Calculated properties

At the r²SCAN level, RbGdO2 (space group R-3m) shows a theoretical density of 6.44 g/cc, an E_compound − E_competing phases of -113 meV per atom and a cohesive energy of the solid of 5.47 eV/atom. According to r²SCAN, PdPt8 (space group I4/mmm) has a theoretical density of 20.16 g/cc, an E_compound − E_competing phases of 5 meV per atom, a cohesive energy of the solid of 5.51 eV/atom and a DOS at the Fermi level of 1.52 per eV per atom. According to r²SCAN, Zn2Pd2Ca3As4 (space group P-3m1, trigonal) has a theoretical density of 5.44 g/cc, an E_compound − E_competing phases of 21 meV per atom, a cohesive energy of the solid of 3.56 eV/atom and a DOS at the Fermi level of 0.37 per eV per atom. At the r2SCAN+rVV10 level, Sb2AsS2 (space group C2/m, monoclinic) shows a theoretical density of 5.18 g/cc, an E_compound − E_competing phases of -9 meV per atom and a cohesive energy of the solid of 3.19 eV/atom. When Sb2AsS2 (C2/m) is measured, the density is 5.21 g/cm³ (pääkkönenite, calculated from X-ray cell). According to r²SCAN, PdNi3Ge4 (space group P2_1/m, monoclinic) has a theoretical density of 8.48 g/cc, an E_compound − E_competing phases of 17 meV per atom, a cohesive energy of the solid of 4.48 eV/atom and a DOS at the Fermi level of 0.31 per eV per atom. According to r2SCAN+rVV10, As2TeSe6 (space group C2/m, monoclinic) has a theoretical density of 5.71 g/cc, an E_compound − E_competing phases of 80 meV per atom, a cohesive energy of the solid of 2.76 eV/atom and a DOS at the Fermi level of 0.43 per eV per atom. According to r²SCAN, CdK3B5O10 (space group P2_1/c, monoclinic) has a theoretical density of 2.88 g/cc, an E_compound − E_competing phases of 2 meV per atom and a cohesive energy of the solid of 5.72 eV/atom. At the r²SCAN level, Nb2Ba3O8 (space group C2/c, monoclinic) (spin polarization neglected) shows a theoretical density of 5.31 g/cc and a cohesive energy of the solid of 6.37 eV/atom.